Compound	Space group	Case	Functional	Remark	Result
WN	Pm-3m	Cd on W's site, rich limits set by the pure elements or spontaneous vacancies, ignoring other compounds	r2SCAN	not checked against measurements	Cd impurity formation energy in the W-rich limit, referenced to bulk Cd 4.25 eV; Cd impurity formation energy in the N-rich limit, referenced to bulk Cd 3.29 eV
cubic In$_2$O$_3$	-	N$_{O}$-Ti$_{In}$ complex, minimum-energy configuration at every charge state	r2SCAN	not checked against measurements	relaxation volume ΔV$_{rel}$ of the +3 charge state, Fermi energy at the valence band edge 3.7 Å^3; defect relaxation volume in charge state +3 at E$_F$ = E$_{CBM}$ 19.9 Å^3
amorphous Ga-Zn oxide (Ga:Zn = 1:5)	-	O atom (bonded to 2 Ga and 1 Zn; 3.46 Å from the defect) at an O vacancy (charge +2; the missing O was bonded to 2 Ga and 1 Zn; nearest metals Ga at 1.9 Å, Zn at 2.2 Å, Zn at 3.3 Å, Zn at 3.5 Å and Zn at 3.5 Å)	r2SCAN	not checked against measurements; a learned potential made the glass; includes a lasting rearrangement of the glass; without the cell's charged background, about 0.2 eV higher per unit of positive charge; with the core hole its sign may differ	initial-state O 1s core-level binding energy shift relative to the O average in the defect-free film 0.22 eV; defect-induced initial-state shift in the O 1s binding energy of the same atom 0.13 eV
dissociation of adsorbed SiH$_4$ into adsorbed SiH$_3$ and H on the Cl-covered, Si-terminated Mo$_3$Si(110) surface (8.9 Cl nm⁻²)	-	A = 1.35 nm²	harmonic transition-state theory on RPBE//rev-vdW-DF2	the layer rearranges into a higher form than its reference, and a lower one may exist	log10 of the forward rate coefficient in s⁻¹ at 200 °C -11.6; log10 of the forward rate coefficient in s⁻¹ at 300 °C -7.9; log10 of the forward rate coefficient in s⁻¹ at 400 °C -5.3; log10 of the site-normalized backward rate constant in s⁻¹ at unit coverages, 300 °C 7.3; common logarithm of the reaction probability per surface collision from the gas phase at 300 °C, layer blocking not included -21.8